Task: estimate the HSE06-D3(BJ)//r2SCAN+rVV10 result for the reaction Hf* + 4 F* + Hacnac(g) → Hf vacancy + HfF3(acnac)(g) + HF(g) (acnac = 4-iminopent-2-en-2-olate) at a top Hf atom (originally bonded to already come out onto the surface, 6.3 Å from its site, and has 6 F) on F-terminated m-HfO2(-111) (18.3 F nm⁻²) (after surface restructuring, in a cell of 1.31 nm²) (remark: r2SCAN+rVV10 missed its lab check on which materials etch; the surface has many rebuilt forms, and lower ones may exist; the surface is metastable, as it has a lower form).
Answer: overall reaction energy per atom removed 2.38 eV

Task: estimate the r2SCAN+rVV10 result for the reaction Cu* + 2 Cl* + N2H4(g) → Cu vacancy + CuCl2(N2H4)(g) at a top Cu atom (originally bonded to 4 Cl) on CuCl2(001) (1.67 nm² cell) (remark: not checked against measurements; a lower magnetic state may exist).
Answer: overall reaction energy per atom removed 2.04 eV

Q: What does rev-vdW-DF2//r2SCAN+rVV10 give for the reaction La* + 3 Hhfac(g) → La vacancy holding 3 H + La(hfac)3(g) at a top La atom (originally bonded to 6 O) on clean hexagonal La2O3(0001) surface (lateral cell area of 1.20 nm²) (remark: r2SCAN+rVV10 missed its lab check on which materials etch)?
A: The overall reaction energy per atom removed is -2.16 eV.

Task: estimate the RPBE//r2SCAN+rVV10 result for the reaction Al* + 3 F* + HBr(g) → Al vacancy + AlF2Br(g) + HF(g) at a top Al atom (originally bonded to 3 O and 3 F) on α-Al2O3(0001) slab with a fluorinated surface holding 15.3 F per nm² (lateral cell area of 1.37 nm²) (remark: r2SCAN+rVV10 missed its lab check on which materials etch).
Answer: overall reaction energy per atom removed 2.64 eV

Task: estimate the RPBE//r2SCAN+rVV10 result for the reaction Y* + 3 F* + 3 HCl(g) → Y vacancy + YCl3(g) + 3 HF(g) at a top Y atom (originally bonded to 8 F) on YF3(010) (1.66 nm² cell) (remark: r2SCAN+rVV10 missed its lab check on which materials etch).
Answer: overall reaction energy per atom removed 3.78 eV

Q: What does ωB97M-V//r2SCAN+rVV10 give for the reaction In* + 3 F* + 3 H2(g) → In vacancy + InH3(g) + 3 HF(g) at a top In atom (originally bonded to 3 O and 3 F) on fluorinated bixbyite In2O3(111) with 3.4 F/nm² (lateral cell area of 1.78 nm²) (remark: r2SCAN+rVV10 missed its lab check on which materials etch)?
A: The overall reaction energy per atom removed is 7.65 eV.

Q: What does RPBE//r2SCAN+rVV10 give for the reaction Zn* + 2 F* + 2 Hacac(g) → Zn vacancy + Zn(acac)2(g) + 2 HF(g) at a top Zn atom (originally bonded to 4 F and 1 O) on fluorinated wurtzite ZnO(10-10), with 11.9 F per nm² (1.34 nm² cell) (remark: r2SCAN+rVV10 missed its lab check on which materials etch; the surface is metastable, as it has a lower form)?
A: The overall reaction energy per atom removed is 0.88 eV.

Task: estimate the r2SCAN+rVV10 result for the reaction Sc* + 3 F* + 2 Si(CH3)3(OCH3)(g) → Sc vacancy + ScF(OCH3)2(g) + 2 SiF(CH3)3(g) at a top Sc atom (originally bonded to 5 F) on ScF3(100), fivefold site (lateral cell area of 1.62 nm²) (remark: this method missed its lab check on which materials etch; the vacancy's form may be peculiar to r2SCAN+rVV10).
Answer: overall reaction energy per atom removed 5.36 eV

Q: What does rev-vdW-DF2//r2SCAN+rVV10 give for the reaction Ga* + 3 F* + HCl(g) → Ga vacancy + GaF2Cl(g) + HF(g) at a top Ga atom (originally bonded to 5 F) on GaF3(01-12), fivefold site (lateral cell area of 2.01 nm²) (remark: r2SCAN+rVV10 missed its lab check on which materials etch)?
A: The overall reaction energy per atom removed is 3.33 eV.

Q: What does r2SCAN+rVV10 give for the reaction Ga* + 3 F* + 2 C2H6(g) → Ga vacancy + GaF(C2H5)2(g) + 2 HF(g) at a top Ga atom (originally bonded to 3 F and 2 O) on fluorinated β-Ga2O3(010), with 11.6 F per nm² (1.37 nm² cell) (remark: this method missed its lab check on which materials etch; the surface is metastable, as it has a lower form)?
A: The overall reaction energy per atom removed is 6.72 eV.

Task: estimate the r2SCAN+rVV10 result for the reaction Zn* + 2 F* + 2 Hhfac(g) → Zn vacancy + Zn(hfac)2(g) + 2 HF(g) at a top Zn atom (originally bonded to 5 F) on ZnF2(110) (lateral cell area of 1.65 nm²) (remark: this method missed its lab check on which materials etch; a structure isn't fully relaxed).
Answer: overall reaction energy per atom removed 2.70 eV

Task: estimate the HSE06-D3(BJ)//r2SCAN+rVV10 result for the etch reaction LaF3(s) + Hacac(g) → LaF2(acac)(g) + HF(g) of LaF3 bulk (P-3c1) (remark: only r2SCAN+rVV10 has a lab check's verdict).
Answer: overall reaction energy per atom removed 3.92 eV

Task: estimate the r2SCAN+rVV10 result for the etch reaction CuO(s) + 2 Hacac(g) → Cu(acac)2(g) + H2O(g) of bulk CuO (P21/c) (remark: r2SCAN+rVV10 distorts this crystal's cell).
Answer: overall reaction energy per atom removed 0.19 eV

Q: What does rev-vdW-DF2//r2SCAN+rVV10 give for the reaction Mg* + 2 F* + HCl(g) → Mg vacancy + MgFCl(g) + HF(g) at a top Mg atom (originally bonded to 5 F) on MgF2(110) (lateral cell area of 1.58 nm²) (remark: r2SCAN+rVV10 missed its lab check on which materials etch)?
A: The overall reaction energy per atom removed is 5.28 eV.

Q: What does HSE06-D3(BJ)//r2SCAN+rVV10 give for the reaction Hf* + 4 F* + 2 Hacac(g) → Hf vacancy + HfF2(acac)2(g) + 2 HF(g) at a top Hf atom (originally bonded to 6 F) on HfF4(100) (1.52 nm² cell) (remark: r2SCAN+rVV10 missed its lab check on which materials etch)?
A: The overall reaction energy per atom removed is 2.67 eV.

Task: estimate the HSE06-D3(BJ)//r2SCAN+rVV10 result for the reaction Zr* + 4 F* + 2 SiCl4(g) → Zr vacancy + ZrF2Cl2(g) + 2 SiFCl3(g) at a top Zr atom (originally bonded to 6 F) on ZrF4(-111) in the β phase (lateral cell area of 1.80 nm²) (remark: r2SCAN+rVV10 missed its lab check on which materials etch).
Answer: overall reaction energy per atom removed 1.84 eV